First-principles data

crystal, method, remark, result
"In0.125Al0.4375Ga0.4375As0.8125P0.1875/Ge heterojunction, strained to Ge (110)", HSE06 + spin-orbit coupling, this method failed a lab check: barrier for electrons, conduction band discontinuity ΔEc (positive if higher in Ge) -0.291 eV
"GaAs/GaP heterojunction, strained to GaAs0.75P0.25 (110)", HSE06 + spin-orbit coupling, -, conduction band discontinuity ΔEc (positive if higher in GaP) 0.115 eV; valence band discontinuity ΔEv (positive if higher in GaAs) 0.451 eV; calculated energy gap of GaAs 1.38 eV; calculated energy gap of GaP 1.94 eV
"InAs/AlxGa1−xSb (x = 0.3125) heterojunction, strained to GaSb (001)", HSE06 + spin-orbit coupling, -, conduction band discontinuity ΔEc (positive if higher in Al0.3125Ga0.6875Sb) 1.19 eV; valence band discontinuity ΔEv (positive if higher in InAs) -0.468 eV; calculated energy gap of InAs 0.263 eV; calculated energy gap of Al0.3125Ga0.6875Sb 0.984 eV
AlAs0.75Sb0.25/AlAs on GaAs(001), HSE06 + spin-orbit coupling, -, conduction band discontinuity ΔEc (positive if higher in AlAs) 0.0534 eV; valence band discontinuity ΔEv (positive if higher in AlAs0.75Sb0.25) 0.512 eV; calculated energy gap of AlAs0.75Sb0.25 1.41 eV; calculated energy gap of AlAs 1.97 eV
"GaSb/In0.375Ga0.625As0.375Sb0.625 heterojunction, strained to GaSb (001)", HSE06 + spin-orbit coupling, -, conduction band discontinuity ΔEc (positive if higher in In0.375Ga0.625As0.375Sb0.625) -0.447 eV; valence band discontinuity ΔEv (positive if higher in GaSb) 0.142 eV; calculated energy gap of GaSb 0.589 eV; calculated energy gap of In0.375Ga0.625As0.375Sb0.625 0.284 eV
"KTaO3/SrSnxTi1−xO3 (x = 0.5) heterojunction, strained to SrTiO3 (001)", a dielectric-dependent hybrid + spin-orbit coupling, this method failed a lab check: barrier for electrons, conduction band discontinuity ΔEc (positive if higher in SrSn0.5Ti0.5O3) 1.33 eV
"AlxGa1−xN (x = 0.625)/AlxGa1−xN (x = 0.5) heterojunction, strained to GaN (0001)", HSE06 + spin-orbit coupling, -, conduction band discontinuity ΔEc (positive if higher in Al0.5Ga0.5N) -0.170 eV; calculated energy gap of Al0.625Ga0.375N 4.31 eV; calculated energy gap of Al0.5Ga0.5N 4.12 eV
"KNbO3/LaxBi1−xScO3 (x = 0.5) heterojunction, strained to CaHfO3 (001)", a dielectric-dependent hybrid + spin-orbit coupling, this method failed a lab check: barrier for electrons, conduction band discontinuity ΔEc (positive if higher in La0.5Bi0.5ScO3) 1.68 eV
"In0.3125Ga0.6875As0.3125P0.3125Sb0.375/GaAs1−xSbx (x = 0.75) heterojunction, strained to InP (001)", HSE06 + spin-orbit coupling, -, conduction band discontinuity ΔEc (positive if higher in GaAs0.25Sb0.75) 0.242 eV; valence band discontinuity ΔEv (positive if higher in In0.3125Ga0.6875As0.3125P0.3125Sb0.375) -0.360 eV; calculated energy gap of In0.3125Ga0.6875As0.3125P0.3125Sb0.375 0.752 eV; calculated energy gap of GaAs0.25Sb0.75 0.634 eV
"GaSb/In0.5625Al0.1875Ga0.25As0.4375Sb0.5625 heterojunction, strained to GaSb (001)", HSE06 + spin-orbit coupling, -, conduction band discontinuity ΔEc (positive if higher in In0.5625Al0.1875Ga0.25As0.4375Sb0.5625) -0.322 eV; valence band discontinuity ΔEv (positive if higher in GaSb) 0.251 eV; calculated energy gap of GaSb 0.589 eV; calculated energy gap of In0.5625Al0.1875Ga0.25As0.4375Sb0.5625 0.518 eV
BaSnO3/BaZrO3 on BaSnO3(001), a dielectric-dependent hybrid + spin-orbit coupling, this method failed a lab check: barrier for electrons, conduction band discontinuity ΔEc (positive if higher in BaZrO3) 2.34 eV
BaHf0.5Ge0.5O3/Ca0.5Pb0.5Sn0.5Ti0.5O3 on Ba0.5Pb0.5Sn0.5Ti0.5O3(001), a dielectric-dependent hybrid + spin-orbit coupling, this method failed a lab check: barrier for electrons, conduction band discontinuity ΔEc (positive if higher in Ca0.5Pb0.5Sn0.5Ti0.5O3) -1.77 eV
Al0.5625Ga0.4375As0.8125P0.1875/Al0.5Ga0.5As on GaAs(001), HSE06 + spin-orbit coupling, -, conduction band discontinuity ΔEc (positive if higher in Al0.5Ga0.5As) 0.138 eV; valence band discontinuity ΔEv (positive if higher in Al0.5625Ga0.4375As0.8125P0.1875) -0.102 eV; calculated energy gap of Al0.5625Ga0.4375As0.8125P0.1875 1.92 eV; calculated energy gap of Al0.5Ga0.5As 1.96 eV
In0.125Al0.6875Ga0.1875As/In0.0625Al0.625Ga0.3125As on In0.5625Al0.4375P(001), HSE06 + spin-orbit coupling, -, conduction band discontinuity ΔEc (positive if higher in In0.0625Al0.625Ga0.3125As) 0.0147 eV; valence band discontinuity ΔEv (positive if higher in In0.125Al0.6875Ga0.1875As) -0.0279 eV; calculated energy gap of In0.125Al0.6875Ga0.1875As 1.94 eV; calculated energy gap of In0.0625Al0.625Ga0.3125As 1.92 eV
"AlP/AlxGa1−xP (x = 0.5625) heterojunction, strained to Al0.5Ga0.5P (001)", HSE06 + spin-orbit coupling, -, conduction band discontinuity ΔEc (positive if higher in Al0.5625Ga0.4375P) 0.271 eV; valence band discontinuity ΔEv (positive if higher in AlP) -0.261 eV; calculated energy gap of AlP 2.23 eV; calculated energy gap of Al0.5625Ga0.4375P 2.24 eV
"Ge/In0.125Ga0.875As0.125P0.625Sb0.25 heterojunction, strained to Ge (110)", HSE06 + spin-orbit coupling, this method failed a lab check: barrier for electrons, conduction band discontinuity ΔEc (positive if higher in In0.125Ga0.875As0.125P0.625Sb0.25) 0.297 eV
SrZrO3/La0.5Y0.5ScO3 on LaScO3(001), a dielectric-dependent hybrid + spin-orbit coupling, this method failed a lab check: barrier for electrons, conduction band discontinuity ΔEc (positive if higher in La0.5Y0.5ScO3) 0.892 eV
"Ge/ZnS0.5Se0.25Te0.25 heterojunction, strained to Ge (110)", HSE06 + spin-orbit coupling, this method failed a lab check: barrier for electrons, conduction band discontinuity ΔEc (positive if higher in ZnS0.5Se0.25Te0.25) 0.129 eV
In0.3125Ga0.6875As/Al0.8125Ga0.1875As0.8125P0.1875 on GaAs(001), HSE06 + spin-orbit coupling, -, conduction band discontinuity ΔEc (positive if higher in Al0.8125Ga0.1875As0.8125P0.1875) 0.421 eV; valence band discontinuity ΔEv (positive if higher in In0.3125Ga0.6875As) 0.647 eV; calculated energy gap of In0.3125Ga0.6875As 0.878 eV; calculated energy gap of Al0.8125Ga0.1875As0.8125P0.1875 1.95 eV
"Si1−xGex (x = 0.90625)/Zn0.375Mg0.625S0.5Se0.3125Te0.1875 heterojunction, strained to GaAs (110)", HSE06 + spin-orbit coupling, this method failed a lab check: barrier for electrons, conduction band discontinuity ΔEc (positive if higher in Zn0.375Mg0.625S0.5Se0.3125Te0.1875) 0.273 eV
"AlP1−xSbx (x = 0.4375)/AlAs heterojunction, strained to GaAs (001)", HSE06 + spin-orbit coupling, -, conduction band discontinuity ΔEc (positive if higher in AlAs) 0.129 eV; valence band discontinuity ΔEv (positive if higher in AlP0.5625Sb0.4375) 0.609 eV; calculated energy gap of AlP0.5625Sb0.4375 1.23 eV; calculated energy gap of AlAs 1.97 eV
"AlxGa1−xP (x = 0.125)/GaAs1−xPx (x = 0.8125) heterojunction, strained to AlP (001)", HSE06 + spin-orbit coupling, -, conduction band discontinuity ΔEc (positive if higher in GaAs0.1875P0.8125) 0.115 eV; valence band discontinuity ΔEv (positive if higher in Al0.125Ga0.875P) -0.196 eV; calculated energy gap of Al0.125Ga0.875P 2.18 eV; calculated energy gap of GaAs0.1875P0.8125 2.10 eV
"PbSnxTi1−xO3 (x = 0.25)/CaHfO3 heterojunction, strained to SrTiO3 (001)", a dielectric-dependent hybrid + spin-orbit coupling, this method failed a lab check: barrier for electrons, conduction band discontinuity ΔEc (positive if higher in CaHfO3) 2.78 eV
"GaAs1−xSbx (x = 0.875)/GaAs1−xSbx (x = 0.125) heterojunction, strained to GaAs0.5Sb0.5 (110)", HSE06 + spin-orbit coupling, -, conduction band discontinuity ΔEc (positive if higher in GaAs0.875Sb0.125) -0.619 eV; calculated energy gap of GaAs0.875Sb0.125 0.450 eV
In0.3125Al0.6875As0.25Sb0.75/GaSb on GaSb(110), HSE06 + spin-orbit coupling, -, conduction band discontinuity ΔEc (positive if higher in GaSb) -0.343 eV; valence band discontinuity ΔEv (positive if higher in In0.3125Al0.6875As0.25Sb0.75) -0.360 eV; calculated energy gap of In0.3125Al0.6875As0.25Sb0.75 1.30 eV; calculated energy gap of GaSb 0.598 eV
"InAs/In0.25Al0.25Ga0.5Sb heterojunction, strained to InAs (001)", HSE06 + spin-orbit coupling, -, conduction band discontinuity ΔEc (positive if higher in In0.25Al0.25Ga0.5Sb) 1.10 eV; valence band discontinuity ΔEv (positive if higher in InAs) -0.597 eV; calculated energy gap of InAs 0.300 eV; calculated energy gap of In0.25Al0.25Ga0.5Sb 0.801 eV
"AlxGa1−xN (x = 0.875)/AlxGa1−xN (x = 0.4375) heterojunction, strained to AlN (10−10)", HSE06 + spin-orbit coupling, -, conduction band discontinuity ΔEc (positive if higher in Al0.4375Ga0.5625N) -0.558 eV; calculated energy gap of Al0.875Ga0.125N 5.30 eV; calculated energy gap of Al0.4375Ga0.5625N 4.33 eV
"InxGa1−xAs (x = 0.3125)/In0.625Al0.375As0.1875P0.8125 heterojunction, strained to In0.625Al0.375As (001)", HSE06 + spin-orbit coupling, -, conduction band discontinuity ΔEc (positive if higher in In0.625Al0.375As0.1875P0.8125) 0.715 eV; valence band discontinuity ΔEv (positive if higher in In0.3125Ga0.6875As) 0.493 eV; calculated energy gap of In0.3125Ga0.6875As 0.490 eV; calculated energy gap of In0.625Al0.375As0.1875P0.8125 1.70 eV
"Zn0.125Cd0.875S0.125Se0.875/CdS1−xTex (x = 0.0625) heterojunction, strained to InP (001)", HSE06 + spin-orbit coupling, -, conduction band discontinuity ΔEc (positive if higher in CdS0.9375Te0.0625) 0.0404 eV; valence band discontinuity ΔEv (positive if higher in Zn0.125Cd0.875S0.125Se0.875) 0.278 eV; calculated energy gap of Zn0.125Cd0.875S0.125Se0.875 1.47 eV; calculated energy gap of CdS0.9375Te0.0625 1.79 eV
In0.5Al0.1875Ga0.3125As0.125P0.875/Al0.8125Ga0.1875P0.75Sb0.25 on GaAs(001), HSE06 + spin-orbit coupling, -, conduction band discontinuity ΔEc (positive if higher in Al0.8125Ga0.1875P0.75Sb0.25) -0.254 eV; valence band discontinuity ΔEv (positive if higher in In0.5Al0.1875Ga0.3125As0.125P0.875) -0.226 eV; calculated energy gap of In0.5Al0.1875Ga0.3125As0.125P0.875 2.01 eV; calculated energy gap of Al0.8125Ga0.1875P0.75Sb0.25 1.53 eV
"In0.5Al0.5As0.875P0.125/InxGa1−xAs (x = 0.0625) heterojunction, strained to In0.9375Ga0.0625P (001)", HSE06 + spin-orbit coupling, -, conduction band discontinuity ΔEc (positive if higher in In0.0625Ga0.9375As) -0.373 eV; valence band discontinuity ΔEv (positive if higher in In0.5Al0.5As0.875P0.125) -0.467 eV; calculated energy gap of In0.5Al0.5As0.875P0.125 1.55 eV; calculated energy gap of In0.0625Ga0.9375As 0.715 eV
"Al0.5Ga0.5As0.5P0.5/Al0.0625Ga0.9375As0.8125P0.1875 heterojunction, strained to Al0.6875Ga0.3125P (001)", HSE06 + spin-orbit coupling, -, conduction band discontinuity ΔEc (positive if higher in Al0.0625Ga0.9375As0.8125P0.1875) 0.249 eV; valence band discontinuity ΔEv (positive if higher in Al0.5Ga0.5As0.5P0.5) -0.478 eV; calculated energy gap of Al0.5Ga0.5As0.5P0.5 1.88 eV; calculated energy gap of Al0.0625Ga0.9375As0.8125P0.1875 1.65 eV